Calculated properties

## MnNi2Bi (C2/m)
r²SCAN+rVV10 results
V/N: 17.5 Å^3/atom

## Ca2 Cu2 Fe2 O9 Sr2 (P4/mmm)
r²SCAN+U results
bulk modulus K: 135 GPa

## Cd3 Pr2 Sb4 (P-3m1)
r²SCAN+rVV10 results
formation energy from the elements: -0.64 eV/atom

## Cu2 O4 Si1 (I41/amd)
r²SCAN+U results
site magnetic moment (max.): 0.71 Bohr magnetons
saturation magnetic polarisation Js: 0.00 T
energetic preference for ferromagnetism over the lowest-lying alternative ordering: -7 meV per magnetic atom